Calculated properties

PBEsol against the same structure run on alpha-MoO3 in Pnma, compare: structure finished: energy in PBEsol above the lower structure in its try's report = 37 meV per atom
PBEsol against the same structure run on ThSi2-type BaGe2, compare: structure finished: energy in PBEsol above the lower structure in its try's report = 2 meV per atom
PBEsol against the same structure run on SrP2O6 in C2, compare: structure finished: energy in PBEsol above the lower structure in its try's report = 43 meV per atom
PBEsol against the same structure run on AuLuGe in F-43m, compare: structure finished: energy in PBEsol above the lower structure in its try's report = 73 meV per atom
PBEsol against the same structure run on AlF3 in Cmmm, compare: structure finished: energy in PBEsol above the lower structure in its try's report = 34 meV per atom
PBEsol against the same structure run on AgKS in P63/mmc, compare: structure finished: energy in PBEsol above the lower structure in its try's report = 14 meV per atom
PBEsol against the same structure run on ZnOHF in P3m1, compare: structure finished: energy in PBEsol above the lower structure in its try's report = 40 meV per atom
PBEsol against the same structure run on berlinite-type BPO4, compare: structure finished: energy in PBEsol above the lower structure in its try's report = 32 meV per atom
PBEsol against the same structure run on TaON in P21/m, compare: structure finished: energy in PBEsol above the lower structure in its try's report = 72 meV per atom
PBEsol against the same structure run on PtScSi in P-62m, compare: structure finished: energy in PBEsol above the lower structure in its try's report = 37 meV per atom
PBEsol against the same structure run on GdO2H in Pmn21, compare: structure finished: energy in PBEsol above the lower structure in its try's report = 32 meV per atom
PBEsol against the same structure run on cotunnite-type ZrO2 in Pnma, compare: structure finished: energy in PBEsol above the lower structure in its try's report = 68 meV per atom
PBEsol against the same structure run on CuLiO2 in C2/m, compare: structure finished: energy in PBEsol above the lower structure in its try's report = 32 meV per atom
PBEsol against the same structure run on BiF3 in Fm-3m, compare: structure finished: energy in PBEsol above the lower structure in its try's report = 222 meV per atom